| crystal | system | theory | remark | forward activation barrier from the adsorbed reactant [eV] |
|---|---|---|---|---|
| the reaction Ru(CH2CHCHCH2)(PhEt)* → Ru(cyclo[C(CHCH3)CHCHCHCHCH])(CH2CHCHCH2)* + H* on Ru(0001) precovered with 3.8 NH per nm² | 1.59 nm² cell, PhEt: ethylbenzene | r2SCAN+rVV10//rev-vdW-DF2 | the same calculation in rev-vdW-DF2 missed its lab check on clean surfaces' barriers; a bond is so stretched that an adsorbate may be little more than its pieces | 0.30 |